Mg16AgZn12 (Cm) | r²SCAN | Zn–Zn nearest-neighbor distance 2.55 Å | nearest-neighbour bond length d(Mg–Zn) 2.75 Å | nearest-neighbour bond length d(Ag–Zn) 2.80 Å | nearest-neighbour bond length d(Mg–Ag) 2.81 Å | Mg–Mg nearest-neighbor distance 2.93 Å
Na2CrNpO6 (P2_1/c) | r²SCAN+U | nearest-neighbour bond length d(Cr–O) 1.97 Å | nearest-neighbour bond length d(Np–O) 2.02 Å | nearest-neighbour bond length d(Na–O) 2.37 Å
Cs2NaAu2 (C2/c) | r²SCAN | Au–Au nearest-neighbor distance 2.91 Å | nearest-neighbour bond length d(Na–Au) 3.08 Å | nearest-neighbour bond length d(Cs–Au) 3.59 Å
Ti3Pd3Au2 (P4/mmm) | r²SCAN | nearest-neighbour bond length d(Ti–Pd) 2.66 Å | Pd–Pd nearest-neighbor distance 2.76 Å | nearest-neighbour bond length d(Ti–Au) 2.76 Å
C9H10ClFO2S (P-1) | r²SCAN+rVV10 | nearest-neighbour bond length d(H–O) 0.99 Å | nearest-neighbour bond length d(C–H) 1.08 Å | nearest-neighbour bond length d(C–F) 1.35 Å | C–C nearest-neighbor distance 1.38 Å | nearest-neighbour bond length d(O–S) 1.51 Å | nearest-neighbour bond length d(C–Cl) 1.80 Å
Na3LiZnFeO6 (C2) | r²SCAN+U | nearest-neighbour bond length d(Fe–O) 1.83 Å | nearest-neighbour bond length d(Zn–O) 2.00 Å | nearest-neighbour bond length d(Li–O) 2.08 Å | nearest-neighbour bond length d(Na–O) 2.25 Å
CaScRh2 (P4/mmm) | r²SCAN | nearest-neighbour bond length d(Sc–Rh) 2.75 Å | nearest-neighbour bond length d(Ca–Rh) 2.99 Å
Pd5Pt7 (C2/m) | r²SCAN | nearest-neighbour bond length d(Pd–Pt) 2.75 Å | Pd–Pd nearest-neighbor distance 2.76 Å | Pt–Pt nearest-neighbor distance 2.76 Å
La4MgAl2 (R-3m) | r²SCAN | nearest-neighbour bond length d(La–Al) 3.17 Å | nearest-neighbour bond length d(La–Mg) 3.39 Å
Ca2Au7Zn12 (P-3) | r²SCAN | nearest-neighbour bond length d(Au–Zn) 2.60 Å | nearest-neighbour bond length d(Ca–Au) 3.16 Å
CeIrH4 (C2/c) | r²SCAN | nearest-neighbour bond length d(Ir–H) 1.66 Å | nearest-neighbour bond length d(Ce–H) 2.52 Å
TaW4Ge2Si8 (I4/mmm) | r²SCAN | Si–Si nearest-neighbor distance 2.57 Å | nearest-neighbour bond length d(W–Si) 2.60 Å | nearest-neighbour bond length d(Ge–Si) 2.68 Å | nearest-neighbour bond length d(Ta–Ge) 2.69 Å